GAM predicts that Cr17SiAl9 (I4mm) has an electronic density of states near the Fermi level (within about 0.4 eV) of 0.821 states/eV per atom.
r2SCAN predicts that a neutral Ir vacancy defect (next to 1 Co, 8 Ir and 3 Ni) in Ir6CoNi (#12) (periodic cell with 32 atoms) has an electronic density of states near the Fermi level (within about 0.4 eV) of 0.988 states/eV per atom, an electron spin polarization in an energy window around E_F of -12.92 %, a net magnetic moment of the simulation cell (spin only) of 14.45 μ_B and a largest on-site spin moment of 2.057 μ_B.
HSE06 gives a neutral Si antisite on the Al site in LaAl2Si2 (#139) (periodic cell with 45 atoms) an electronic density of states near the Fermi level (within about 0.4 eV) of 0.436 states/eV per atom.
PBEsol predicts that Y3Cu4Si4 (C2/m) has an electronic density of states near the Fermi level (within about 0.4 eV) of 0.249 states/eV per atom.